Simulation summary

titanium nickel indium antimonide (Ti2Ni2InSb) (space group I-42d) / r2SCAN / frequency of the strongest IR mode: 247 1/cm / intensity of the strongest infrared line: 1510 km/mol / total IR intensity: 2768 km/mol / highest infrared-active longitudinal optical mode frequency: 286 1/cm
mercury(II) hydroxide fluoride (space group P2_12_12_1) / r2SCAN / frequency of the strongest IR mode: 2815 1/cm / intensity of the strongest infrared line: 2929 km/mol / total IR intensity: 4116 km/mol / highest infrared-active longitudinal optical mode frequency: 2970 1/cm